Calculated properties

B2 RhFe (Pm-3m)
functional: PW91
net spin moment: 2.09 Bohr magnetons per atom
experimental value: saturation moment per atom 1.85 μB (CsCl-type, polycrystal, 52.0 at.% Rh; high-temperature ferromagnetic phase, extrapolated to 0 K, magnetization)